[r2SCAN+rVV10] 2×1 reconstruction of the clean Si(001) surface, reaction SiH2Cl2(g) → SiHCl2* + H* (dissociative adsorption) at the two atoms of one dimer (bare Ge and bare Ge), periodic surface cell, 2.36 nm²: d(Si-Ge) of the new bond, product = 2.36 angstrom, d(H-Ge) of the new bond, product = 1.53 angstrom